Simulation summary

Calculations on the reaction SiH2Cl2 → SiH2Cl* + Cl* (dissociative adsorption) on Au(111) clean surface (1.16 nm² cell) with r2SCAN+rVV10 yield a Si-Cl distance at the transition state (a bond that the reaction breaks) of 2.71 Å and a lower bound on the transition state's imaginary frequency of 199 cm-1.
With r2SCAN+rVV10, we obtain for the etch step (*Si)SiCl3 + HCl(g) → *SiH + SiCl4(g) (HCl breaking the last Si-Si back bond; once the site has reacted with 2 HCl) on Cl-terminated Si0.5Ge0.5(100)-(2×1) with one Cl per dimer atom (at the Si that starts bonded to Cl at 2.04, Cl at 2.04, Cl at 2.04 and Si at 2.38 Å, whose 2.38 Å bond breaks, 1.22 nm² cell) (remark: includes the strain of a crowded layer; one random arrangement of the alloy) a Si-Cl distance at the transition state (a bond that the reaction forms) of 2.90 Å, a Si-H distance at the transition state (a bond that the reaction forms) of 2.01 Å, a Cl-H distance at the transition state (a bond that the reaction breaks) of 1.67 Å, a Si-Si distance at the transition state (a bond that the reaction breaks) of 2.95 Å and a lower bound on the transition state's imaginary frequency of 842 cm-1.